DFT results

In-Zn-O in the amorphous phase (In:Zn at. ratio 1:3), O atom (neighbours Zn at 1.94 Å (which has 5 O), Zn at 1.99 Å (4 O), Zn at 2.00 Å (4 O), Zn at 2.01 Å (4 O)), defect-free quenched configuration #3 by LAK ΔSCF on r2SCAN geometries (remark: not checked against measurements; a learned potential made the glass) → oxygen 1s core-level binding energy minus its mean value in the film without defects 0.39 eV